AM05+U run on BeZnCd2SeTe3 (Amm2, #38) finished: hole mass (harmonic mean over directions) = 0.217 m_e, energy of mixing from BeZn3SeTe3 and BeCd3SeTe3 in the Amm2 structure = 7.345 meV/atom
HISS run on Mg4IrPdGe2 (P-6m2) finished: theoretical band gap = 0.00 eV
r2SCAN meta-GGA run on Mg2Sc2Ag3Zn (P-4m2) finished: volume = 18.6 Å³ per atom
DFT-LDA run on Sc5BN6 (P2/m, #10) (remark: doubtful: the gap is so narrow that the bands may be crossed or inverted) finished: theoretical smallest direct gap = 0.063 eV